Calculated properties

According to r²SCAN+rVV10, a single Hf adatom on monolayer h-BN has a distance to the nearest N atom (at its lowest site) of 2.54 Å, a height above the clean surface's outermost atom (at its lowest site) of 2.13 Å, a Bader charge (at its lowest site) of 0.42 e and a magnitude of its Hirshfeld spin moment (at its lowest site) of 1.26 μB. According to r²SCAN+rVV10, a single Os adatom on clean TiN(100) has a distance to the nearest N atom (at the easiest hop's saddle) of 2.36 Å, a height above the clean surface's outermost atom (at the easiest hop's saddle) of 1.74 Å, a Bader charge (at the easiest hop's saddle) of -0.45 e and a magnitude of its Hirshfeld spin moment (at the easiest hop's saddle) of 1.82 μB.